## reaction IrCl* → Ir* + Cl* on Al/Ir-terminated IrAl(110) precovered with 3.9 I per nm², 1.02 nm² cell
r²SCAN+rVV10//rev-vdW-DF2 results
remark: this method puts whole depositions too far uphill
energy change of the surface reaction, each species adsorbed on its own: 0.37 eV

## pristine wurtzite ZnO(101̄0), etch step (*F)(*O)3ZnF → the surface without it + ZnF2(g) (ZnF2 leaving; once the site has reacted with 2 HF), 1.34 nm² cell
HSE06-D3(BJ)//r²SCAN+rVV10 results
remark: not checked against measurements
net energy change of the reaction ending in isolated products: 3.56 eV
E_des of the gaseous product: 1.72 eV

## Al1 N1 (space group P6₃mc), (101̄0) cleavage with C replacing Al atoms at the fracture plane, wurtzite structure, 1.62 C per nm² or 1 per 4 primitive cells of the plane, neutral cell, cut between atomic planes 1.79 Å apart, with Al and N outermost on both sides
r²SCAN+rVV10 on r²SCAN geometries results
remark: not checked against measurements; may depend on the slab's thickness
segregation energy per C atom from the bulk to the relaxed fracture surface (negative for an embrittler): -3.75 eV
relative change in relaxed work of separation with respect to the pure crystal: -18.6 %
Griffith work of fracture after relaxation (both fracture surfaces together): 4.27 J/m²

## ligand substitution reaction [Cr(C₂H₃N₃)(H₂O)₅]³⁺ + C₂H₃N₃ → [Cr(C₂H₃N₃)₂(H₂O)₄]³⁺ + H₂O in water, ligand, in any protonation state: 1,2,4-triazole
LC-ωPBE-D3(BJ)/SMD//B3LYP-D4 with no outer waters results
remark: the same calculation in ωB97M-V/SMD missed its lab check; the method's mean absolute error on like measurements is 10.4 log units
lg K for complex formation at 25 °C: 4.7

## In-Ga-O in the amorphous phase (In:Ga at. ratio 3:1), O atom (bonded to 2 In and 1 Ga; to 3 In and 1 Ga without the defect; 3.56 Å from the defect) at an O vacancy holding two H (charge +2; as one H on metal and a hydroxyl; the missing O was bonded to 4 In; nearest metals In at 2.2 Å, In at 2.2 Å, In at 2.2 Å, In at 2.7 Å and In at 3.8 Å)
DFT-r2SCAN results
remark: not checked against measurements; a learned potential made the glass; without the cell's charged background, about 0.2 eV higher per unit of positive charge; with the core hole its sign may differ
initial-state contribution to the O 1s binding energy shift from the average over O atoms in the defect-free film: 0.03 eV
initial-state O 1s core-level binding energy shift relative to the same atom in the defect-free structure: 0.27 eV

## ferroelectric LiTaO₃, Au on the Ta site
DD-RSH-CAM results
remark: a charge may not be stable
ZPL energy for electron capture by the -1 charge state: 3.34 eV
reorganization energy for electron capture by the q = -1 defect: 1.35 eV
⟨ħω⟩ (e⁻ capture, initial q = -1): 81 meV
S (Huang–Rhys, lower bound) for e⁻ capture at q = -1: 16.7
configuration-coordinate crossing-point barrier for electron capture by the -1 charge state: 0.74 eV
free-to-bound emission peak (radiative electron capture, initial q = -1): 1.99 eV

## first intermediate in the aqueous cleavage of the Si-O bond of SiF3-OGa(OH)2(H2O) (a cluster model of a silicate of Ga) by water (helped by H3PO4), 3 further explicit waters, etchant at 1 mol/L, associative path; at this point: adduct
B3LYP-D4/C-PCM results
silicon–oxygen separation along the bond to the leaving group: 1.620 Å

## gaseous P(OEt)3, name: triethoxyphosphine
binary-encounter-Bethe (BEB) theory on G0W0 levels//ωB97X-D3(BJ) results
remark: not checked against measurements
electron-impact ionisation rate coefficient for Maxwellian electrons at kT = 2 eV: 4.7e-16 m³/s
electron-impact ionisation rate coefficient for Maxwellian electrons at kT = 3 eV: 4.1e-15 m³/s
electron-impact ionisation rate coefficient for Maxwellian electrons at kT = 5 eV: 2.9e-14 m³/s
electron-impact ionisation rate coefficient for Maxwellian electrons at kT = 10 eV: 1.6e-13 m³/s

## CF₂C(O)CHC(CF₃)O* → CF₃C(O)CHC(CF)O* + F* on Al/Cu-terminated η2-CuAl(001) (axes b < c < a)
rev-vdW-DF2 results
remark: this method missed its lab check; no saddle, as the path falls straight to the products
energy barrier of the proposed pathway from the adsorbed reactant: 0.08 eV

## zeta-Nb₂O₅, B on the Nb site
DFT-HSE06 results
remark: this charge state isn't settled
nearest-neighbour B–O distance, charge state +4: 1.47 Å
magnitude of the B displacement from its lattice site for defect charge +4: 1.67 Å

## La-doped HfO₂/SiO₂/Si(001), Si atom (bonded to 1 B at 2.08 Å and 3 Si at 2.38 to 2.46 Å; bonded to the added B; 1.6 Å into the Si from the Si/SiO2 interface at the channel's lower face) at a Si dangling bond (backed by two Si and one O) with B in place of the Si (charge 0; 1.0 Å into the Si from the Si/SiO2 interface at the channel's lower face) in a stack
PBEsol ΔSCF on HSE06 geometries results
remark: atoms' shifts narrowly missed their lab check; one small model of the interface; the frozen core made Si's shifts 12% too large in test molecules
Si 2p CLS vs. the same atom with the defect absent: -0.05 eV
Si 2p initial-state shift referenced to the same atom without the defect: -0.06 eV
Si 2p ΔBE, final-state part (with defect minus without, same atom): 0.01 eV

## single Ge adatom on the clean (0001) surface of α-quartz SiO₂, reconstructed into siloxane bridges
HSE06//r²SCAN+rVV10 results
remark: the same calculation in r2SCAN+rVV10 missed its lab check on barriers
lowest hopping diffusion barrier: 0.109 eV
hopping diffusion barrier along the second easiest direction: 0.119 eV

## atomic H on Cl-precovered Rh(211) (5.6 Cl/nm²), 1.07 nm² cell
r²SCAN+rVV10//rev-vdW-DF2 results
remark: the same calculation in rev-vdW-DF2 missed its lab check on clean surfaces; the slab's lower magnetic state isn't used
E_form (ref. H₂(g)): -0.49 eV
adsorption energy relative to that on the clean surface (positive = destabilized): 0.19 eV

## ferroelectric orthorhombic HfO₂, Zr on the Hf site neighboring Y on the Hf site, charge +1, spin 1, about C1 symmetry, nucleus: Y with 7 O at 2.14 to 2.42 Å, part of the defect, 4.63 Å from the atom with the most spin
r²SCAN on HSE06 geometries results
remark: the electron may be partly the host's own; the isotropic part lacks core polarization
⁸⁹Y isotropic hyperfine coupling constant: -0.84 MHz
anisotropic ⁸⁹Y hyperfine parameter b (A∥ = a + 2b): -0.69 MHz

## elementary step N₂* → 2N* on Mo(321) in the presence of 12.6 NH* per nm², 1.11 nm² cell
rev-vdW-DF2 results
remark: the barrier may be too high, as the path starts above the reactants' lowest state; the layer rearranges into a higher form than its reference, and a lower one may exist
N–N distance at the transition state (breaking bond): 1.75 Å
magnitude of the TS imaginary frequency with the slab atoms held fixed: 598 cm-1
Q_ads^TS (Bader, net): -1.90 e
ZPE difference between transition state and initial state: -0.06 eV

## amorphous ZnSnO3, reaction Sn-O + HF → Sn-F + H-O of one molecule with one Sn-O bond, at one 2.05 Å bond picked for a low transition state, with the attacked Sn bonded to 6 O, and the leaving O to 3 Sn at angles of 109° and 144° to the bond
r²SCAN on r²SCAN+rVV10 geometries results
remark: barely checked against measurements; a learned potential made the glass; probably about 0.2 eV too low, to judge by coupled cluster on molecules; the search is unsure in glasses with a metal; the attacked bond doesn't fully break
activation energy Ea from the lowest-energy pre-reaction state at the bond: 0.25 eV

## amorphous In-Ga oxide (In:Ga = 1:1), O atom (bonded to 2 In and 2 Ga at 1.92 to 2.17 Å), defect-free, quenched sample 6
HSE06 on r²SCAN geometries results
remark: such values missed their lab check; a learned potential made the glass; the sign means little, as η is near 1
¹⁷O quadrupole coupling constant (C_Q): -1.96 MHz

## perovskite SrZrO3 with 1 Na for Sr and 1 F for O in 8 formula units, lowest arrangement found, stress-free, space group Pm, pseudocubic axes a ≤ b ≤ c
DFT-PBEsol results
remark: not checked against measurements; includes local shifts around the defects
avg. Zr polar shift ∥ a: 0.027 Å
mean polar displacement Δ_Zr along b: 0.010 Å
c component of the average Zr polar displacement: 0.000 Å

## amorphous oxide with a metal composition of In:Ga:Zn = 1:1:2, nearest metal to an H on metal at an O vacancy holding one H (charge -1; with two electrons trapped on metals)
DFT-r2SCAN results
remark: such values missed their lab check; a learned potential made the glass; most sites may ionize in a larger cell; some sites include a lasting rearrangement of the glass; most sites are probably less stable than at charge +1
mean absolute ⁷¹Ga NQCC (C_Q) across 10 sites where that atom is Ga: 15.6 MHz
smallest absolute ⁷¹Ga NQCC (C_Q) across 10 sites where that atom is Ga: 3.8 MHz
maximum absolute ⁷¹Ga quadrupolar coupling constant C_Q among 10 sites where that atom is Ga: 29.2 MHz
1σ spread of the ⁷¹Ga NQCC (C_Q, absolute value) across 10 Ga-occupied sites: 7.2 MHz

## Hf(HF)NF₃* fragmentation step giving HfNF₃* + HF* on a HfN(100) slab with an Hf/N mixed termination
harmonic transition-state theory on rev-vdW-DF2 results
remark: this method missed its lab check on barriers; freeing the products takes more than this barrier; a reactant or product has no intact minimum
log₁₀ of the forward rate constant kf (s⁻¹) at 200 °C: 7.9
log₁₀ of the forward rate constant kf (s⁻¹) at 300 °C: 8.8
log₁₀ of the forward rate constant kf (s⁻¹) at 400 °C: 9.4

## H₂O on the COD-covered Ru(0001) surface (1.3 COD nm⁻²), 1.59 nm² cell, cod: 1,5-cyclooctadiene
rev-vdW-DF2 results
shortest adsorbate-to-substrate O–Ru bond distance: 2.34 Å
d_O–H of the adsorbed species: 0.98 Å

## clean NiSi(010) (Pnma setting, b the shortest axis), surface Si atom (bonded to 4 Ni and Si, and to O of the adsorbate; level with the adsorbate-free surface's top heavy atom) beside intact adsorbed SiMe3(OH), coverage 0.89 per nm²
r²SCAN+rVV10 results
remark: the thin slab distorts; the surface is metastable, as it has a lower form
minimum bond distance r_min(Si–Ni): 2.24 Å
largest bonded Si–Ni distance: 2.40 Å
bond distance R(Si–Si): 2.45 Å
length of the Si-O bond to the adsorbed species: 1.81 Å

## Cd1 Te1 (space group F4̄3m), Te vacancy at the Te-core 30° Shockley partial, Burgers vector 1/6⟨112⟩, line along ⟨110⟩, glide plane (111), lowest core structure found, one defect per 18.5 Å of line
dielectric-dependent r²SCAN hybrid on r²SCAN geometries results
remark: the same calculation in r2SCAN missed its lab check in Si; includes the potential of a charged line, which depends on the cell
defect–dislocation interaction energy at defect charge q = +2, with attraction counted as positive: 1.71 eV

## gaseous SnF2(NH2), name: amidodifluorotin
G0W0@ωB97X-D3(BJ)//ωB97X-D3(BJ) results
remark: not checked against measurements
binding energy of the occupied level numbered 7 from the HOMO, degenerate sets counted once: 14.7 eV
binding energy of the occupied level numbered 8 from the HOMO, degenerate sets counted once: 14.8 eV
binding energy of the occupied level numbered 9 from the HOMO, degenerate sets counted once: 15.1 eV
binding energy of the occupied level numbered 10 from the HOMO, degenerate sets counted once: 15.2 eV
binding energy of the occupied level numbered 11 from the HOMO, degenerate sets counted once: 17.3 eV
binding energy of the occupied level numbered 12 from the HOMO, degenerate sets counted once: 17.3 eV